First-principles data

Q: What does r2SCAN+rVV10 give for the reaction AlMe* → Al* + Me* (further dissociation; following AlMe3 → AlMe2* + Me* and then AlMe2* → AlMe* + Me*; the grafted Al is bonded to four W of the surface) on W(110) clean surface (slab model with a 1.13 nm² lateral cell)?
A: The transition-state interatomic distance of the Al–C bond broken in the reaction is 2.21 angstrom and the lower bound on the imaginary mode frequency at the first-order saddle point is 100 1/cm.